According to transition-state theory on ωB97M-V//r²SCAN+rVV10, MoO2Cl2 adsorbed on a full inhibitor layer of ethanol (bound by EtOH + OH* → C2H5O* + H2O; 4.7 per nm²) on amorphous Ta2O5 with 4.7 OH/nm² (1.27 nm² cell, gas at 10 Pa) (remark: not checked against measurements; one patch of a glass that a learned potential made; the slab has a lower form; with estimated vibrations) has a log10 of the equilibrium fractional coverage by the intact molecule at 400 °C, ignoring reactions of -7.4.
At the transition-state theory on r²SCAN+rVV10 level, the reaction MoCl5 → MoCl4* + Cl* at a full inhibitor layer of ethanol (bound by EtOH + OH* → C2H5O* + H2O; 5.4 per nm²), less one molecule per cell, on amorphous Al2O3 with 7.2 OH/nm² (1.11 nm² cell, gas at 10 Pa) (remark: not checked against measurements; from a constrained structure, not a true saddle; one patch of a glass that a learned potential made; the slab has a lower form; the true top may be higher; with estimated vibrations) shows a log10 of the frequency factor for reaction of the adsorbed molecule in s⁻¹ at 400 °C of 13.2 and a log10[k(400 °C)/s⁻¹] for the adsorbed precursor state reacting of -2.4.
According to HSE06, a regular N atom near the interface of nitrided SiO2 on the polar faces of 4H-SiC (1.1 Å into the amorphous SiO2 from interface 1, the Si face, (0001), of 4H-SiC against nitrided SiO2, total charge +1, reaction: H in a bond of the channel → H on the interface's N) (remark: one path at one site in one model; not checked against measurements) has a ΔE‡ (forward) of 0.44 eV.
According to transition-state theory on optB88-vdW//r²SCAN+rVV10 (no better than guessing on published processes), the initial uptake of isopropoxodimethylaluminium after the inhibitor acetylacetone (enol) (100 Pa; a full layer wherever it stays) on pair of bare W(110) and, as its reference, amorphous SiO2 with 4.1 OH/nm² (precursor at 10 Pa) (remark: r2SCAN+rVV10 missed its lab check on sticking probabilities; first steps on ideal surfaces, not a film's selectivity; one patch of a glass that a learned potential made; the limits are for a further step that takes 1 s or no time; the reference surface relaxed to a lower form; the slab has a lower form; this approach missed its lab check on selectivity; uptake on SiO2 may be too high; uptake on W(110) is rough) has a lower bound on the uptake rate on W(110) relative to that on SiO2 at 150 °C, as log10 of -14.9, a lower bound on the uptake rate on W(110) relative to that on SiO2 at 250 °C, as log10 of -15.9, a lower bound on the uptake rate on W(110) relative to that on SiO2 at 350 °C, as log10 of -16.5, an upper limit of the log10 uptake-rate ratio W(110)/SiO2 at 150 °C of -11.4, an upper limit of the log10 uptake-rate ratio W(110)/SiO2 at 250 °C of -10.6 and an upper limit of the log10 uptake-rate ratio W(110)/SiO2 at 350 °C of -9.9.
According to HSE06 on r²SCAN geometries, an O atom (neighbours Ga at 1.84 Å (which has 4 O), Ga at 1.91 Å (5 O), Zn at 2.09 Å (4 O), In at 2.65 Å (6 O); 2.54 Å from the defect) at interstitial H (charge -1; as H on metal; nearest metals Zn at 1.8 Å, Zn at 2.0 Å, Ga at 2.0 Å, Ga at 2.8 Å and Zn at 3.1 Å) in a-InGaZnO4 (cooling rate 3 K/ps) (remark: such values missed their lab check; a learned potential made the glass; usually not the lowest form at this charge) has a NQCC C_Q for ¹⁷O of -3.53 MHz and a quadrupole asymmetry parameter η of 0.76.
At the r²SCAN with HSE06 band edges level, Sn on Al's site in YAl3N4 (space group Cm) (an ordered alloy, on the 2a site with 4 N neighbours at a mean 1.96 Å, in the growth that favours it most, with chemical potentials relative to the elements of 0 eV for Sn and -2.23 eV for Al) (remark: the host itself is unstable; the chemical potentials are unsure; not checked against measurements) shows a defect formation energy at the valence band maximum (q = +1) of -1.16 eV, a defect formation energy at the valence band maximum (q = -1) of 4.43 eV, a defect formation energy at the valence band maximum (q = -2) of 8.23 eV and a defect formation energy at the valence band maximum (q = -3) of 12.05 eV.
At the one-shot HSE06 on r²SCAN+rVV10 orbitals and geometries level, a cubic ZrO2 (111) slab model (space group P-43m, 5 cation layers, no substrate) (with 2 × (O replaced by NH) on each face per 45 Å² cell) (remark: not checked against measurements; the film left that phase as it relaxed, and what it became depends on the search; sensitive to the arrangement of H; the k-mesh can miss a band edge) shows an ionisation energy I (mean of top and bottom faces) of 6.09 eV, an average electron affinity (EA) of the top and bottom surfaces of 1.56 eV and a calculated band-gap energy (counting any surface states) of 4.53 eV.
According to r2SCAN, off-center Ni on the Ti site in TiSi2 (space group No. 63) (remark: not checked against measurements) has an E_f − E_f,min for Ni sites, Ti-rich limit bounded by zero native defect formation energy of 3.26 eV, an E_f − E_f,min for Ni sites, Si-rich limit bounded by zero native defect formation energy of 0.00 eV and an E_f − E_f,min for Ni sites at mid-range chemical potentials of 1.43 eV.
According to HSE06, a Fe interstitial in alpha-quartz SiO2 (charge +1, spin 3/2, about C2 symmetry, nucleus: Fe with 4 O at 2.11 Å, part of the defect and with the most spin) (remark: transition-metal guests' couplings missed their lab check; the orbital term is left out, and may be large) has a ⁵⁷Fe isotropic HFC constant of -33.2 MHz and an anisotropic ⁵⁷Fe hyperfine coupling constant b (A∥ = a + 2b) of -1.46 MHz.
At the r²SCAN+rVV10 level, a Si atom (bonded to N and 3 C) of intact adsorbed trimethyl(pyrrolidino)silane on hydroxylated monoclinic HfO2(-111), with 2.3 terminal OH and 2.3 bridging OH per nm² (coverage 0.76 per nm²) shows a bond length d(Si-N) of 1.83 Å, a smallest bonded Si–C distance of 1.87 Å, a longest Si–C bond of 1.88 Å and a perpendicular height above the outermost heavy atom of the adsorbate-free substrate of 2.0 Å.
At the CCSD(T)//ωB97X-D3(BJ) level, the gas-phase dissociative ionization e⁻ + MoO2Me → MoO2 + CH3⁺ + 2 e⁻ (remark: not checked against measurements; some of this molecule's thresholds have a large triples correction) shows a reaction threshold energy from thermochemistry at 0 K of 12.83 eV.
At the ωB97X-D3(BJ) level, the gas-phase conversion of MoOCl3 to MoO(SiCl3)Cl2 via silylation by SiHCl3 with release of HCl shows a distance between the newly bonded Mo and Si atoms in the first product of 2.47 Å, a Mo–Si Mayer bond order in the first product (new bond) of 0.96, a Hirshfeld atomic charge of molybdenum in product 1 of 0.63 e, an interatomic distance R(H-Cl) of the newly created bond in the second product of 1.28 Å and a MBO(H–Cl) for the new bond in the second product of 0.99.
According to rev-vdW-DF2, the reaction Al(CH3)3* → Al(CH3)2* + CH3* on Al/Ni-terminated NiAl(110) precovered with 4.3 CO per nm² (0.94 nm² cell) has a transition-state Al–C bond length for the bond being broken of 2.73 Å, a TS imaginary mode frequency with a frozen slab (absolute value) of 88 cm⁻¹, a net Bader charge of the adsorbate at the transition state of 0.18 e and a ΔE_ZPE‡ for the forward reaction of -0.02 eV.
At the rev-vdW-DF2 level, the reaction SiH3I* → SiH2I* + H* on Si-terminated IrSi(011) (axes b < a < c) (remark: not checked against measurements) shows a reaction energy with each species adsorbed separately of -1.71 eV.
According to HSE06 ΔSCF on r²SCAN geometries, interstitial F next to interstitial F in wurtzite GaN (space group P63mc) (charge -2, atom: F with 5 Ga at 1.91 to 2.45 Å, 4 N at 2.42 to 2.46 Å and 1 F at 2.46 Å, part of the defect) (remark: such values missed their lab check, which had only other elements) has a F 1s core-level shift with respect to F_N in the +2 charge state of -3.95 eV.
At the scalar-relativistic r²SCAN level, an isolated pair of neutral Co and Br atoms (lowest electronic state found, positive if the Br end is positive) shows a dipole at 2 Å internuclear separation of -3.63 D.